Task: estimate the GGA-PBEsol result for cubic NbRu2Zn intermetallic (Fm-3m).
Answer: formation energy per atom -0.24 eV per atom

Task: estimate the SevenNet-l3i5 (machine-learned potential) result for HfFeNiSi2 (Cccm).
Answer: isotropic shear modulus μ (Hill approximation) 59.78 GPa, E_Hill 162.4 GPa, ν (Hill average) 0.359, polycrystalline longitudinal elastic wave velocity vl 5.652 km/s, transverse sound velocity vt of the polycrystalline aggregate 2.652 km/s and elastic Debye temperature θD 372.0 K

Task: estimate the PET-OMat-S (machine-learned potential) result for cubic ordered V3Sn0.5Si0.25Ge0.25 (Fm-3).
Answer: compression modulus 152 GPa

Q: What does optB88-vdW give for tetragonal Ag5Li3 intermetallic (P4/mmm) (-1% biaxial strain parallel to (110))?
A: The V/N is 17.4 Å³/atom.

Q: What does TASK give for alpha-Li3N (-2.4% biaxial strain parallel to (0001))?
A: The hole effective mass mh* harmonically averaged over directions is 1.154 mₑ.

Task: estimate the HSE result for rhombohedral ordered Sn0.375Ge0.375Si0.25 (R3m) (remark: doubtful: it includes the strain energy of another functional's geometry).
Answer: formation energy per atom 0.16 eV per atom

Task: estimate the PET-OMat-S (machine-learned potential) result for monoclinic Ag2CuSnTe4 (silver copper tin telluride) (C2).
Answer: V/N 31.7 Å³/atom

Task: estimate the GGA-PBEsol result for cubic FeIr3 intermetallic (Pm-3m) (constrained to the UIr3 lattice).
Answer: elastic Debye temperature θD 309.2 K

Q: What does HSE give for orthorhombic CaIrPb2 intermetallic (Cmcm)?
A: The D(E) averaged from about 0.2 eV below to about 0.2 eV above EF is 0.389 states/eV per atom.

Q: What does GGA-PBEsol give for hexagonal InNi5 intermetallic (P-62m)?
A: The V/N is 11.8 Å³/atom.

Q: What does LDA (VWN) give for rhombohedral ZrIrNiSn intermetallic (R3m) (under uniaxial strain of +2.4% in the [11-20] direction, other dimensions fixed)?
A: The computed energy gap is 0.00 eV.

Task: estimate the rMGGAC result for L11 PtCu (-1% uniaxial deformation along [11-20]) (remark: doubtful: the run may have ended in a false, metastable or unconverged electronic or spin state).
Answer: D(E) averaged from about 0.2 eV below to about 0.2 eV above EF 0.451 states/eV per atom and mean Fermi velocity ⟨vF⟩ 7.263 10⁵ m/s

Task: estimate the HSE06+D3 result for orthorhombic InNbF8 (indium niobium fluoride) (Amm2).
Answer: computed energy gap 6.04 eV

Q: What does r2SCAN+rVV10 give for hexagonal YIr2Zn3 intermetallic (P6/mmm)?
A: The formation energy per atom is -0.46 eV per atom.

Task: estimate the r2SCAN-L result for TaMoRuRh5 (Pmm2).
Answer: D(E) averaged from about 0.2 eV below to about 0.2 eV above EF 0.564 states/eV per atom

Q: What does HSE give for tetragonal Mg2ZnAl intermetallic (P4mm)?
A: The computed energy gap is 0.00 eV.